cubic Zr<sub>3</sub>Pt (Pm-3n)
functional: r2SCAN meta-GGA
wavelength (dip in reflectance): 430 nm
reflectance (dip in reflectance): 58 %